Simulation summary

compound & symmetry & functional & result \\
\hline
Zn$_{2}$MgTe$_{3}$ & No. 9 & r2SCAN+rVV10 & Mg-projected mean phonon frequency 235 1/cm; Zn-projected mean phonon frequency 136 1/cm; Te-projected mean phonon frequency 109 1/cm \\
TiZnCu$_{2}$S$_{4}$ & No. 121 & DFT-r2SCAN & Cu-projected mean phonon frequency 119 1/cm; Zn-projected mean phonon frequency 138 1/cm; Ti-projected mean phonon frequency 259 1/cm; S-projected mean phonon frequency 265 1/cm \\